Calculated properties

Task: estimate the r2SCAN+rVV10 result for a top Sc atom (originally bonded to 6 F) carrying 2 acac (the surface has 2 F fewer) on ScF3(100) at its sixfold site (1.62 nm² cell) (remark: a state may be metastable; crowded by its periodic images).
Answer: Bader charge of the Sc atom 2.25 e, total Bader charge of the ligands -1.29 e, outward displacement of the Sc atom -0.16 Å, length of the Sc atom's shortest bond to the surface 2.00 Å and number of the Sc atom's remaining bonds to the surface 4